First-principles data

[r²SCAN on HSE06 geometries] wurtzite aluminum nitride (P6_3mc), nitrogen-site antimony, charge -1, spin 1/2, about Cs symmetry, nucleus: Al with 4 N at 1.86 to 1.93 Å and 1 Al at 2.63 Å, 2.63 Å from the atom with the most spin, mean of 2 alike (remark: the isotropic part lacks core polarization): isotropic ²⁷Al HFCC = 9.25 MHz, ²⁷Al anisotropic hyperfine constant b (A∥ = a + 2b) = 8.43 MHz
[DD-PBE0 on HSE06 geometries] α-alumina, aluminum-site tantalum, charge 0, spin 1, about C3 symmetry, nucleus: Al with 6 O at 1.84 to 1.97 Å, 2.85 Å from the atom with the most spin, mean of 3 alike (remark: the isotropic part lacks core polarization): isotropic ²⁷Al HFCC = 0.85 MHz, ²⁷Al anisotropic hyperfine constant b (A∥ = a + 2b) = 0.69 MHz